| Compound | Symmetry | System | Functional | Remark | Result |
|---|---|---|---|---|---|
| a-InGaZnO₄ at a low density of 5.24 g/cm³ | - | O atom (bonded to 1 In, 1 Ga and 1 Zn; 3.23 Å from the defect) at an O vacancy (charge 0; the missing O was bonded to 2 In and 2 Zn; nearest metals In at 1.7 Å, Zn at 1.9 Å, In at 2.1 Å, Zn at 2.1 Å and Ga at 3.4 Å) | r2SCAN | such values missed their lab check; a learned potential made the glass | nuclear quadrupole coupling constant C_Q of ¹⁷O 4.60 MHz; quadrupolar asymmetry 0.63 |
| AlCpI adsorbed on Al/Ir-terminated IrAl(110) | - | - | rev-vdW-DF2 | - | net Bader charge of the adsorbate 0.28 e; Δφ on adsorption at 1.02 nm² per adsorbate -0.35 eV; highest harmonic vibrational frequency of the adsorbate 3070 1/cm |
| vacancy on an outer site of S in free-standing monolayer TiS3 | - | - | rev-vdW-DF2 | - | ground-state charge for electron chemical potential at midgap 0.00 e |
| splitting of the silicon–nitrogen bond of Si(NH₂)₂-NH in the Si(NH₂)₂NH(SiH₂NH) ring, a molecular model of silicon nitride, on reaction with HF in water | - | 1 M etchant, 3 more waters treated explicitly, associative channel | ωB97M-V/SMD//B3LYP-D4 | this method missed its lab check; the change with temperature is unreliable; probably overstates the barrier, as another protonated group would leave first; ωB97M-V's Si-N barriers are far below those from measured etch rates | largest free energy barrier at 80 °C measured from the reactants or any preceding minimum 21.4 kJ mol⁻¹; log10 of the per-bond transition state theory rate in s⁻¹ at 80 °C in 1 M etchant 9.7 |
| bond scission of adsorbed Al(CH₃)₂ClF that gives Al(CH₃)ClF* and CH₃* on the Al-terminated (110) surface of Al₃Ti | - | - | harmonic transition-state theory on rev-vdW-DF2 | this method missed its lab check on barriers | log₁₀ of the forward rate constant k_f (s⁻¹) at 200 °C 2.2; log₁₀ of the forward rate constant k_f (s⁻¹) at 300 °C 3.8; log₁₀ of the forward rate constant k_f (s⁻¹) at 400 °C 5.0; base-10 logarithm of the per-site reverse rate constant in s⁻¹ at 300 °C and unit coverages 2.6 |
| (110) face of silicon in which every outermost atom carries one hydrogen atom | - | reaction PH2(tBu) → PH(tBu)* + H* (opening one of the surface's Si-Si bonds; PH2(tBu) = (tert-butyl)phosphine), supercell area of 1.25 nm² | ωB97M-V//r2SCAN+rVV10 | r2SCAN+rVV10 missed its lab check on barriers | activation barrier relative to the adsorbed state 1.88 eV; saddle-point energy relative to the isolated reactants 1.50 eV |
| amorphous SiO₂ network averaging 1/6 OH group per Si atom (model stoichiometry Si₃₆O₇₅H₆) | - | reaction Si-O + H2 → Si-H + H-O of one molecule with one Si-O bond, local geometry of one site selected for a low transition state: Si–O 1.64 Å, Si–O–Si 120°, 4 O nearest neighbours at the attacked Si, 2 Si at the leaving O | r2SCAN on r2SCAN+rVV10 geometries | barely checked against measurements; the glass is a bond-switching model; probably about 0.2 eV too low, to judge by coupled cluster on molecules | reaction barrier measured from the free molecule and the empty glass 2.22 eV; E_a (from the molecule's lowest state next to the bond) 2.26 eV |
| substitutional hydrogen on an oxygen site, H_O, in amorphous indium gallium zinc oxide (In:Ga:Zn = 3:1:2) | - | avg. over sites | r2SCAN + transition-state theory | a learned potential made the glass; not checked against measurements; in r2SCAN it would probably ionise first at some sites | base-10 logarithm of the transition-state-theory rate (per second) for metal-bound H to hydroxyl conversion over the lowest barrier, q = +1, 100 °C -2.3; base-10 logarithm of the transition-state-theory rate (per second) for metal-bound H to hydroxyl conversion over the lowest barrier, q = +1, 250 °C 2.1; base-10 logarithm of the transition-state-theory rate (per second) for metal-bound H to hydroxyl conversion over the lowest barrier, q = +1, 400 °C 4.7 |
| rutile TiO2 with 1 In for Ti and 1 P for Ti in 8 formula units | - | lowest arrangement found, stress-free, space group Cm, the ideal rutile cell's axes a ≤ b, single domain at 0 K and fixed strain | PBEsol | the same calculation in r2SCAN+rVV10 missed its lab check; the field probably drives it into or near another form; the cell is polar, so this may be a frozen ferroelectric's response; undoped rutile TiO2 comes out much too soft | dielectric constant along b between fields of ±1 MV/cm 166; electric-field-induced polarisation at 1 MV/cm along the stiffer of +b and −b 9.75 μC/cm²; volumetric capacitive energy density at 1 MV cm⁻¹ along b, for the field sign giving the smaller induced polarization 4.47 J/cm³; P_ind along b at 1 MV/cm (softer field polarity) 19.40 μC/cm²; dielectric energy density at 1 MV/cm applied in the more easily polarised sense of the b axis 9.30 J/cm³ |
| gas-phase dissociative ionization e⁻ + Ga(OMe)2 → Ga(OMe)⁺ + OCH3 + 2 e⁻ | - | - | B2GP-PLYP-D3(BJ)//ωB97X-D3(BJ) | not checked against measurements | minimum energy thermochemically required for the reaction at 0 K 10.64 eV |
| monoclinic hafnium(IV) oxide | P2₁/c | F at an interstitial site (Fᵢ), total spin moment of 1 μB in the 0 charge state and 0 μB in the -1 charge state, with a metastable structure in the -1 charge state | r2SCAN | this method missed its lab check | E(0/1−) - E_VBM 1.01 eV; E_CBM - E(0/1−) 3.58 eV |
| amorphous In-Zn oxide (In:Zn = 1:3) | - | O atom (neighbours Zn at 1.97 Å (which has 4 O), Zn at 1.99 Å (4 O), Zn at 2.01 Å (5 O), Zn at 2.02 Å (4 O)), defect-free, quenched sample 3, 1 eV broadening, energy scale calibrated to ZnO's measured peak | LAK with a full core hole on r2SCAN geometries | such values missed their lab check; a learned potential made the glass | oxygen K-edge XAS onset (0.25 Mb cross-section threshold) 531.42 eV; centroid energy of the O K-edge absorption spectrum between 528 and 548 eV 538.71 eV; E_peak (O K-edge XAS, peak 1 of 4) 532.9 eV; position of the 2nd of 4 oxygen K-edge absorption peaks 537.4 eV; O K-edge XANES peak position (peak 3 of 4) 543.1 eV; X-ray absorption peak energy E_p (O K edge, 4th of 4 peaks) 547.1 eV |
| undercoordinated Si atom (two bonds to Si, one to O, one dangling) near the boundary between the Si(001) substrate and its HfO₂-on-nitrided-SiO₂ dielectric | - | 0.4 Å into the Si from interface 4, the lower (001) face of Si against SiO2, total charge 0, reaction: Si• + H2 → Si-H + H | r2SCAN | one path at one site in one model; the released atom ends up bonded, not free; the same calculation in HSE06 missed its lab check | E_IS − E(DB⁰) − E(H₂, gas) -0.03 eV; reaction energy referenced to isolated reactants, with the products fully separated 1.01 eV |
| Ni3Sb | Pmmn | (010) top surface, current in that plane and perpendicular to [100], single crystal with fully diffuse surfaces, with the a axis shorter than b | r2SCAN + a Boltzmann size-effect model | not checked against measurements; its bulk resistivity comes from a calculation that missed its lab check | 295 K resistivity of a 5 nm-thick film 20.7 μΩ cm; 295 K resistivity of a 10 nm-thick film 16.0 μΩ cm; 295 K resistivity of a 20 nm-thick film 13.6 μΩ cm |
| cleavage of the Si–O bond by HCl in water for the Si(OH)₂F-OSi(OH)₃ cluster model of SiO₂ | - | 3 extra explicit H2O, [preassociated etchant] = 1 M, associative mechanism | r2SCAN-D4/SMD//B3LYP-D4 | this method missed its lab check; the change with temperature is unreliable | log10 of the Eyring rate constant per bond (s⁻¹) at 80 °C and 1 M preassociated etchant -1.4 |
| single Co adatom on the Mo(110) surface alloy with 25 at.% Al in the outermost layer | - | - | r2SCAN+rVV10 | functionals disagree on its spin; the added element's arrangement is assumed | nearest-neighbor Mo distance at the saddle point of the minimum-barrier hop 2.32 Å; adatom height at the transition state of the easiest hop, relative to the clean surface's outermost atom 1.73 Å; QTAIM (Bader) charge at the saddle point of the lowest-barrier hop -0.49 e; abs(m_s) of the adatom from Hirshfeld partitioning, saddle point of the lowest-barrier hop 2.04 μB |
| 2H-WSe2 | P63/mmc | interstitial Ta | HSE06 | a lower state may be missing; spin-orbit coupling matters here, and is left out; less sure for a partly filled d or f shell; this method missed its lab check | E(2+/0) - E_VBM 1.11 eV; E_CBM - E(2+/0) 0.40 eV |
| CO on the Sc/Si-terminated ScSi(010) surface (c < a < b setting) | - | - | detailed balance with unit sticking on RPBE//rev-vdW-DF2 | the same calculation in rev-vdW-DF2 missed its lab check on binding energies; the program warned about an electronic state | log10 of the desorption rate constant in s⁻¹ at 200 °C 4.4; log10 of the desorption rate constant in s⁻¹ at 300 °C 6.4; log10 of the desorption rate constant in s⁻¹ at 400 °C 7.8 |
| Ir(111) slab with a p(2×2) array of O adatoms in threefold fcc positions (¼ monolayer) | - | surface Ir atom (bonded to 9 Ir, and to Cl of the adsorbate; 1.2 Å below the adsorbate-free surface's top heavy atom; one of 2 alike) beside reacted PCl3 (split into Cl2P (on Ir and O) and Cl (on Ir)), at a coverage of 0.98/nm² | r2SCAN ΔSCF on r2SCAN+rVV10 geometries | its lab check passed, but had no case like this; other products may be lower | iridium 4f7/2 electron binding energy below the Fermi level after calibration against a single experimental peak 60.44 eV; Ir 4f7/2 core-level shift with respect to the substrate line -0.37 eV; initial-state contribution to the substrate-referenced iridium 4f7/2 binding-energy shift -0.41 eV; Ir 4f7/2 XPS shift due to final-state effects, measured from the substrate's own peak 0.04 eV |
| gaseous Mo(MeCp)(CO)2 | - | name: dicarbonyl(methylcyclopentadienyl)molybdenum | ωB97M-V//ωB97X-D3(BJ) | spin-contaminated | vertical ionisation energy (VIE) 6.98 eV |
| F on O's site in amorphous In-Ga oxide (In:Ga = 2:1) | - | at an O site originally bonded to Ga at 1.87 Å, Ga at 1.92 Å, In at 2.24 Å, Fermi level at the conduction band minimum, against ½F2 and ½O2 | DD-PBE0 | a learned potential made the glass; not checked against measurements; one site in one model; may include the glass's own relaxation | E^f (q = +1) -1.13 eV |
| SiHBr3 adsorbed on Si-terminated TiSi(210) (axes b < c < a) | - | - | RPBE//rev-vdW-DF2 | the same calculation in rev-vdW-DF2 missed its lab check on binding energies; some starts fell apart, so it may be short-lived | harmonic free energy of adsorption at 10 Pa and 200 °C 0.82 eV; harmonic free energy of adsorption at 10 Pa and 300 °C 1.08 eV; harmonic free energy of adsorption at 10 Pa and 400 °C 1.34 eV |
| C_N at the 180° domain wall parallel to (213̄0) in hexagonal wurtzite AlN | - | kinked IDB* (one kink per 2½ cells) advancing by kink motion, +4% biaxial strain in the plane normal to the polar axis, defect charge -1, wall area per defect 83 Å² | PBEsol on r2SCAN+rVV10 geometries | not checked against measurements; uncorrected for its images' field, which can attract the wall | barrier to the wall stepping through the defect in the more favourable direction 0.433 eV; activation energy of the single wall step that crosses the defect, taken in the harder direction 0.434 eV; overall migration barrier of the domain wall past the defect in the easier direction 0.649 eV; overall energy barrier for the domain wall to pass the defect, harder direction 0.659 eV |
| gas-phase dissociative electron attachment e⁻ + InMe(PH3) → In(PH3)⁻ + CH3 | - | - | B2GP-PLYP-D3(BJ)//ωB97X-D3(BJ) | not checked against measurements | minimum energy thermochemically required for the reaction at 0 K 1.93 eV |
| an isolated pair of neutral H atoms | - | lowest electronic state found, spin-unrestricted | scalar-relativistic r2SCAN | - | ⟨S²⟩ at 0.25 Å 0.00; ⟨S²⟩ at 0.3 Å 0.00; ⟨S²⟩ at 0.35 Å 0.00; ⟨S²⟩ at 0.4 Å 0.00; ⟨S²⟩ at 0.45 Å 0.00; ⟨S²⟩ at 0.5 Å 0.00 |
| bulk MgCl2 | R-3m | etch reaction MgCl2(s) + en(g) → MgCl2(en)(g) (en = ethylenediamine) | ωB97M-V//r2SCAN+rVV10 | only r2SCAN+rVV10 has a lab check's verdict | overall ΔE per removed atom 0.44 eV |
| quartz (silicon(IV) oxide) | P3₂21 | Sn on the Si site neighboring B on the Si site (Sn_{Si}–B_{Si}), charge -1, atom: O with 1 B at 1.48 Å and 1 Sn at 1.89 Å, 1.5 Å from the defect | HSE06 ΔSCF on r2SCAN geometries | such values missed their lab check | O 1s BE shift vs. pristine crystal -2.43 eV |
| gas-phase dissociation GeMe3(OAc) → GeMe2(OAc) + CH3 | - | - | B2GP-PLYP-D3(BJ)//ωB97X-D3(BJ) | not checked against measurements | BDE(0 K) 3.45 eV |
| amorphous phase of In-Ga-Zn-O with 2:1:1 cation stoichiometry | - | O atom (neighbours Ga at 1.86 Å (which has 4 O), Ga at 1.97 Å (5 O), In at 2.11 Å (6 O); 2.4 Å from the defect) at an O vacancy (charge 0; the missing O was bonded to 2 Ga and 1 Zn; nearest metals Zn at 1.5 Å, Ga at 1.6 Å, Ga at 2.3 Å, Ga at 2.5 Å and Ga at 3.4 Å) | HSE06 ΔSCF on r2SCAN geometries | not checked against measurements; a learned potential made the glass | O 1s chemical shift in binding energy, referenced to the average of all O sites in the defect-free film 0.08 eV |
| PH₂⁻ + CF₃⁺ ion-pair channel of gas-phase PH₂(CF₃) under electron impact | - | - | ωB97M-V//ωB97X-D3(BJ) | not checked against measurements | minimum energy thermochemically required for the reaction at 0 K 10.85 eV |
| O-terminated TiN(111) (1 ML of O on the sites of the next N layer, with H on one third of the O atoms) | - | Ga atom (bonded to 3 C, and to O of the surface) of intact adsorbed GaEt3, at a coverage of 1.08/nm² | PBEsol ΔSCF on r2SCAN+rVV10 geometries | not checked against measurements; an idealized termination; the hole is probably overscreened in this small cell | core-level Ga 2p3/2 binding-energy shift (relative to Ga bonded to 3 C in gaseous GaEt3, after adding the adsorbate-free surface's work function) -2.63 eV |
| abstraction reaction AlH(CH₃)₂ + OH → AlH(CH₂)(CH₃) + H₂O in the gas phase | - | - | transition-state theory with Eckart tunneling on CCSD(T)//ωB97X-D3(BJ) | this method's rates of abstraction were about tenfold off measurements; in ωB97M-V at 300 °C it's limited by collisions, so only an upper bound; overstated, as the saddle lies below the reactants; the pair may be trapped as a complex | decadic logarithm of the reaction rate constant in cm³ per molecule per second at 100 °C in the high-pressure limit -9.2; decadic logarithm of the reaction rate constant in cm³ per molecule per second at 200 °C in the high-pressure limit -9.2; decadic logarithm of the reaction rate constant in cm³ per molecule per second at 300 °C in the high-pressure limit -9.1; decadic logarithm of the reaction rate constant in cm³ per molecule per second at 400 °C in the high-pressure limit -9.1 |